Ta2Be (I4/mcm): theory against experiment

Lattice constant c: experiment: 4.85 Å (CuAl2 type); 4.892 Å (CuAl2 type); 4.89 Å (C16) | calculated: GGA-PBEsol 4.84 Å
Lattice constant a: experiment: 5.99 Å (CuAl2 type); 5.997 Å (CuAl2 type) | calculated: GGA-PBEsol 5.989 Å